First-principles data

Formula & Space group & Functional & Elastic tensor component C$_{33}$ [GPa] & Elastic tensor component C$_{44}$ [GPa] & VRH Poisson's ratio & Longitudinal acoustic velocity (polycrystalline average) [km/s] & Polycrystalline shear wave velocity [km/s] & Elastic Debye temperature θ$_D$ [K] \\
\hline
YNiGe & P6$_3$/mmc & GGA-PBEsol & 101.5 & 65.57 & 0.289 & 5.065 & 2.759 & 351.8 \\